First-principles data

We ran r²SCAN+rVV10 on an Al atom (in C4H10Al; bonded to 2 C, and to 2 O of the surface) of reacted AlEt3 (split into C4H10Al (on Hf and O) and C2H5 (on Hf)) on bare m-HfO2(001) surface (coverage 0.95 per nm²) (remark: the surface is metastable, as it has a lower form; other products may be lower) and found that its minimum bond distance r_min(Al–C) is 1.96 Å, its distance from Al to its farthest bonded C neighbor is 2.04 Å, its shortest adsorbate–surface Al–O distance is 1.79 Å, its largest Al(adsorbate)–O(surface) bond distance is 1.83 Å and its height relative to the topmost heavy atom of the surface before adsorption is 1.3 Å.